Fe5MoGe2 (P-4m2, No. 115) was studied in r²SCAN (remark: doubtful: two programs disagree under PBEsol), where its mixing enthalpy with respect to Pm-3n Fe3Ge and Pm-3n Mo3Ge equals 139.5 meV atom⁻¹.